First-principles data

At the r2SCAN+rVV10 level, a freestanding Hf0.5Zr0.5O2 membrane with (011) faces and 8 cation layers, derived from the polar oIII polymorph (Pca2_1) (polarization along c, Hf and Zr on alternating planes, (1×2) surface cell of 75 Å² with 1 OH⁻ bound to the positive side and 1 H⁺ to the negative side) (remark: not checked against measurements) shows an interlayer spacing between cation layers 1 and 2 (numbered from the positively polarized surface) of 1.301 angstrom, an interlayer spacing between cation layers 2 and 3 (numbered from the positively polarized surface) of 2.118 angstrom, an interlayer spacing between cation layers 3 and 4 (numbered from the positively polarized surface) of 1.646 angstrom, an interlayer spacing between cation layers 4 and 5 (numbered from the positively polarized surface) of 1.890 angstrom, an interlayer spacing between cation layers 5 and 6 (numbered from the positively polarized surface) of 1.720 angstrom and an interlayer spacing between cation layers 6 and 7 (numbered from the positively polarized surface) of 1.961 angstrom. At the DFT-r2SCAN level, MnP-type NiSi(010) with one adsorbed Cl atom per cell (114 Å² surface cell) shows an avg. Si-Cl bond length, deposit–substrate of 2.10 angstrom. At the detailed balance with unit sticking on optB88-vdW//rev-vdW-DF2 level, SiCl2 adsorbed on Si-terminated ZrSi2(021) (axes c < a < b) (remark: the same calculation in rev-vdW-DF2 missed its lab check on binding energies) shows a log10 of the rate constant for desorption in s⁻¹ at 200 °C of -6.4, a log10 of the rate constant for desorption in s⁻¹ at 300 °C of -2.4 and a log10 of the rate constant for desorption in s⁻¹ at 400 °C of 0.4. According to LAK on r2SCAN geometries, an In atom (bonded to 4 O; to 5 O without the defect; 2.72 Å from the defect) at an O vacancy holding one H (charge -1; as H on metal; the missing O was bonded to 1 In, 1 Ga and 1 Zn; nearest metals Ga at 1.8 Å, Zn at 2.1 Å, In at 2.7 Å, In at 3.0 Å and Zn at 3.0 Å) in amorphous oxide with a metal composition of In:Ga:Zn = 5:1:6 (remark: such values missed their lab check, which had only other elements; a learned potential made the glass; it may ionize in a larger cell; metals trap two of the electrons, and in HSE06 such forms are almost never as stable as charge +1; includes a lasting rearrangement of the glass) has a C_Q(¹¹⁵In) of -264 MHz.